HISS predicts that an O vacancy with added S near the interface of amorphous La2O3 on amorphous SiO2 (0.5 Å into the amorphous La2O3 from interface 1) (remark: one site in one model; not checked against measurements) has a passivation reaction energy with bulk orthorhombic S$_8$ as atom reservoir (exothermic if negative), Fermi level at midgap of amorphous La$_2$O$_3$ of -2.50 eV and a reaction energy of defect + H$_2$S → passivated defect + H$_2$ (negative if exothermic), Fermi level at mid-gap of amorphous La$_2$O$_3$ of -2.01 eV.
HSE predicts that a Si dangling bond with C, C, N back bonds plus an extra S, near the interface of nitrided SiO$_2$ and 4H-SiC(11-20) (0.7 Å into the 4H-SiC from interface 2) (remark: one site in one model; the site was built around H, so may be tight; a lower structure may be missing; not checked against measurements) has a passivation reaction energy (negative if exothermic) exchanging atoms with orthorhombic S8 (Fermi level at mid-gap of 4H-SiC) of -0.07 eV and a passivation reaction energy (negative if exothermic) from H2S, releasing H2 (Fermi level at mid-gap of 4H-SiC) of 0.35 eV.